compound & symmetry & case & theory & remark & result \\
\hline
Langmuir–Hinshelwood step RuOF₄* + Si(CH₃)₃* → RuOF₃* + SiF(CH₃)₃* on Ru(0001) & - & - & RPBE//rev-vdW-DF2 & this method puts whole depositions too far uphill & reaction energy (each species adsorbed separately) -1.50 eV \\
5-layer stack of WS2 in AbA BcB AbA BcB CbC stacking & - & site letters run upward through the stack, cations lowercase and anions uppercase & rev-vdW-DF2 with spin-orbit coupling & not checked against measurements & calculated band gap 1.0 eV \\
gas-phase dissociative electron attachment e⁻ + AlMe3(SMe2) → AlMe2(SMe2) + CH3⁻ & - & - & B2GP-PLYP-D3(BJ)//ωB97X-D3(BJ) & not checked against measurements & thermochemical threshold energy at 0 K 3.59 eV \\
gaseous B(tBu)Cl2 & - & name: (tert-butyl)dichloroborane & CCSD(T)//ωB97X-D3(BJ) & not checked against measurements & adiabatic electron affinity 0.23 eV; anion vertical detachment energy 1.24 eV \\
clean Cu(111) & - & reaction [C4H9S]* + Hf(MeCp)2Me(OMe) → Me* + [C4H9S]Hf(MeCp)2(OMe) (Hf(MeCp)2Me(OMe) = methoxo(methyl)bis(methylcyclopentadienyl)hafnium) at a full inhibitor layer of butanethiol (bound by BuSH → C4H9S* + ½ H2; 6.1 per nm²), less one molecule per cell,, 1.48 nm² supercell, gas pressure 10 Pa & transition-state theory on r2SCAN+rVV10 & not checked against measurements; from a constrained structure, not a true saddle; with estimated vibrations & log10 of the prefactor of the reaction from the adsorbed state in s⁻¹ (250 °C) 11.6; log10 of the rate constant of the reaction from the adsorbed state in s⁻¹ (250 °C) -26.7 \\
freestanding Hf₀.₅Zr₀.₅O₂ membrane with (100) faces and 6 cation layers, derived from the monoclinic P21/c polymorph & - & alternating Hf/Zr layers, NH substituted for O at 1 site(s) per 27 Å² cell on each side & one-shot HSE06 on r2SCAN+rVV10 orbitals and geometries & not checked against measurements & surface energy (mean of both faces, relative to the crystal and free NH3 and H2O at 0 K) 2.3 J/m²; energy relative to the bulk monoclinic (P21/c) phase and free NH3 and H2O at 0 K 663.8 meV per cation; energy change from the bare film (per O replaced by NH, taking up NH3 and giving off H2O, negative if favorable) 1.041 eV \\
wurtzite GaN & P63mc & Zr on Ga's site, charge +1, no free-carrier scattering, 1e20 defects/cm³, averaged over directions & HSE06 (partly with r2SCAN force constants) + T-matrix and Boltzmann transport & the same calculation in r2SCAN missed its lab check on dopants that give free carriers; the defect's scattering is probably a little low; from a small supercell, whose images affect the defect strongly & reduction of the lattice thermal conductivity at 300 K 36 %; added thermal resistivity at 300 K 2.3 m K/kW \\
gas-phase abstraction Ir(EtCp)(cod) + H → Ir(cyclo[C(CHCH3)CHCHCHCH])(cod) + H2 & - & cod: 1,5-cyclooctadiene & transition-state theory with Eckart tunneling on PW6B95-D3(BJ)//ωB97X-D3(BJ) & not checked against measurements & log10 of the rate constant in cm³ molecule⁻¹ s⁻¹ (100 °C, high-pressure limit) -11.9; log10 of the rate constant in cm³ molecule⁻¹ s⁻¹ (200 °C, high-pressure limit) -11.6; log10 of the rate constant in cm³ molecule⁻¹ s⁻¹ (300 °C, high-pressure limit) -11.4; log10 of the rate constant in cm³ molecule⁻¹ s⁻¹ (400 °C, high-pressure limit) -11.3 \\
a-InGaZnO₄ (low density, 5.53 g/cc) & - & Ga atom (bonded to 4 O at 1.81 to 1.87 Å), quenched, defect-free, sample ID 3 & r2SCAN & such values missed their lab check; a learned potential made the glass & quadrupole coupling C_Q of ⁷¹Ga 17.4 MHz; field-gradient asymmetry η 0.69 \\
gaseous AlHMe & - & name: hydrido(methyl)aluminium & ωB97M-V//ωB97X-D3(BJ) & - & Al 3p share of the orbital emptied by vertical ionization 46 %; Al 3s share of the orbital emptied by vertical ionization 27 %; H 1s share of the orbital emptied by vertical ionization 11 %; C 2p share of the orbital emptied by vertical ionization 8 %; share of the orbital emptied by vertical ionization that lies outside the free atoms' occupied shells 7 %; root-mean-square radius of the orbital emptied by vertical ionization 1.8 Å \\
cleavage of the Si(SiH₃)₂–H bond in gas-phase SiH(SiH₃)₂ & - & - & r2SCAN-D4//ωB97X-D3(BJ) & not checked against measurements & bond dissociation energy at 0 K 3.29 eV \\
rutile TiO₂ supercell (8 formula units) containing 1 oxygen vacancy and 2 Al substituting for Ti & - & lowest arrangement found, (110) film strained 50% of the way to the lattice of RuO2, space group Cm, the ideal rutile cell's axes a ≤ b, single domain at 0 K and fixed strain & PBEsol & the same calculation in r2SCAN+rVV10 missed its lab check; the cell is polar, so this may be a frozen ferroelectric's response; undoped rutile TiO2 comes out much too soft & lowest principal static permittivity 28.3; middle principal static permittivity 31.4; highest principal static permittivity 98.9 \\